Calculated properties

Ta-W compound Ta2W3 (space group P4/nmm, #129), without spin polarization
functional: r2SCAN meta-GGA
ΔH_f: -0.1 eV/atom

Li2TaNbO6 (space group R3)
functional: G0W0 with spin-orbit coupling
computed energy gap: 5.4 eV